First-principles data

An H atom (of a hydroxyl; nearest O at 0.965 and 2.63 Å; its O has Zn at 2.03 Å (which has 4 O), Zn at 2.07 Å (4 O), In at 2.33 Å (6 O)) at interstitial H (charge +1; as a hydroxyl; nearest metals Zn at 2.6 Å, Zn at 2.6 Å, Zn at 2.7 Å, In at 2.9 Å and Ga at 3.1 Å) in amorphous InGaZnO4 (cooled at 270 K/ps) was studied in HSE06 on r2SCAN geometries (remark: such values missed their lab check, which had only other elements; a learned potential made the glass), where its quadrupolar coupling C_Q(²H) equals 0.308 MHz and its asymmetry ηQ of the quadrupole coupling tensor equals 0.04.
The reaction O-SiMe3* + SiCl4 → O-SiCl3* + SiMe3Cl (inhibitor's displacement; following O-H* + SiMe3(NMe2) → O-SiMe3* + HNMe2; the grafted Si is bonded to one O of the surface) on α-cristobalite SiO2(101) terminated by 4.9 non-geminal single silanol groups per nm² (surface supercell of 1.63 nm²) was studied in RPBE//r2SCAN+rVV10 (remark: not checked against measurements), where its activation energy from the adsorbed state equals 3.82 eV, its transition state energy with respect to the isolated reactants equals 4.13 eV, its reverse reaction barrier relative to the adsorbed product state equals 4.03 eV and its energetic span of the reaction path, desorption included (largest rise from any state to a later one) equals 4.13 eV.